DFT results

When FrBe₂BO₃F₂ [R32, rhombohedral] is calculated with hybrid DFT (HSE06), the calculated widest band gap in the vicinity of the Fermi level is 7.312 eV and the calculated electronic gap between occupied and empty levels is 7.312 eV.

When the (001) CaLaSe₂ surface [I4₁/amd, tetragonal] (11.9 Å thick film) is calculated with HISS (remark: doubtful: it includes the strain energy of another functional's geometry), the surface energy per unit area is 0.47 J m-2.

When a slab cut parallel to the (100) plane of MnCoSn₄ (around 10 Å in thickness) is calculated with DFT (PBEsol), the density of states within about 0.2 eV of the Fermi energy is 0.712 states/eV per atom, the electron spin polarization in an energy window around E_F is -14.13 % and the largest local spin magnetic moment μ_spin is 3.115 μB.

We ran DFT (r2SCAN) on TaPd₉Ga₂ [I4/mmm, tetragonal] and found that its calculated electronic band gap is 0.00 eV.

We ran hybrid DFT (HSE06) on O substituting for P in CaCu4P2 [R-3m] (1 in 8) (remark: doubtful: it includes the strain energy of another functional's geometry) and found that its substitution energy is -0.49 eV.

We ran B3LYP on a neutral Hf vacancy (site 2 of 4) in HfSiC2 [P3m1] (48-atom cell) and found that its calculated widest band gap in the vicinity of the Fermi level is 1.242 eV.

When a Ga atom occupying a Si lattice site (Ga_Si) (site 6 of 8) in GeSi₁₁ [Fmm2, orthorhombic] (1 out of 33) is calculated with hybrid DFT (HSE06), the calculated widest band gap in the vicinity of the Fermi level is 0.656 eV and the calculated electronic gap between occupied and empty levels is 0.000 eV.

We ran HISS on the neutral Sb vacancy (V_Sb) in a sheet of Cu₂Sb₂Se₅ (simulation box of 36 atoms) and found that its density of states within about 0.4 eV of the Fermi energy is 0.309 states/eV per atom.